## amorphous InGaZnO4 of low density (5.53 g/cm³), H atom (of a hydroxyl; nearest O at 1.033 and 1.51 Å; its O has Ga at 1.86 Å (which has 4 O), Ga at 1.90 Å (4 O)) at interstitial H (charge +1; as a hydroxyl; nearest metals Ga at 2.3 Å, Ga at 2.3 Å, Zn at 2.5 Å, In at 2.9 Å and In at 3.0 Å)
r²SCAN results
remark: such values missed their lab check, which had only other elements; a learned potential made the glass; includes a lasting rearrangement of the glass
²H quadrupolar coupling constant (C_Q): 0.126 MHz
electric field gradient asymmetry parameter: 0.28